DFT results

* Cu₂BaO₂ [I4₁/amd, #141]: r²SCAN formation energy -1.50 eV/atom
* NiIn3O6 [R-3]: r2SCAN+U formation energy -1.64 eV/atom
* GaAgAu₂ [Pmc2₁, #26]: GGA-PBEsol formation energy -0.14 eV/atom
* La2TiAu4O2 [P-1]: r²SCAN formation energy -1.70 eV/atom
* Zn2CrS4 [R3m]: r2SCAN+rVV10 formation energy -0.79 eV/atom
* NiV₅ [Cmcm, #63]: r²SCAN formation energy -0.08 eV/atom
* In3P2 [P-4m2]: r2SCAN+rVV10 formation energy -0.26 eV/atom
* RbHgF2 [P-1]: HSEsol formation energy -1.95 eV/atom
* Co4Rh [I4/m]: r²SCAN formation energy 0.01 eV/atom
* NbGe5 [P-1]: r²SCAN formation energy -0.05 eV/atom
* CuLaO₃ [Pnma, #62]: r2SCAN+U formation energy -2.27 eV/atom
* SnAlPtIrZr₂Li₂ [R3m, #160]: HSEsol formation energy -0.99 eV/atom
* AlMgSr₂N₃ [P1̄, #2]: r²SCAN formation energy -0.98 eV/atom
* PdFeW₂ [P1̄, #2]: r²SCAN formation energy -0.02 eV/atom
* SnSc₂S₄ [Pnma, #62]: r²SCAN formation energy -1.68 eV/atom
* WSi [Pnma, #62]: r²SCAN formation energy -0.12 eV/atom